[SCAN] BaGa (P63/mmc): density of states within about 0.4 eV of the Fermi level = 0.887 states/eV per atom
[r²SCAN+SOC] MgSc2Sn (P4/mmm), Cd substituting for Sn, 1 in 8: density of states within about 0.4 eV of the Fermi level = 0.890 states/eV per atom
[r2SCAN] La8RuIrPt2 (P2/m), neutral Ir-on-Pt antisite, 24-atom cell: density of states within about 0.4 eV of the Fermi level = 0.927 states/eV per atom
[r²SCAN+D3(BJ)] Zn₄Pt₂Ba (#136): density of states within about 0.4 eV of the Fermi level = 0.267 states/eV per atom
[r²SCAN+SOC] L12 SnPt₃, Cd-on-Pt substitution (Cd_Pt), site fraction 1/24: density of states within about 0.4 eV of the Fermi level = 0.300 states/eV per atom
[r²SCAN+D3(BJ)] V₂CS₂ (#166): density of states within about 0.4 eV of the Fermi level = 0.357 states/eV per atom
[MVS] Al₃PdRh₂ (#123): density of states within about 0.4 eV of the Fermi level = 0.331 states/eV per atom
[PBEsol] Rh₅PdMo₃Zr₉ (#149), widely separated impurity pair: density of states within about 0.4 eV of the Fermi level = 0.621 states/eV per atom, interaction energy of the pair (negative for attraction) = -0.048 eV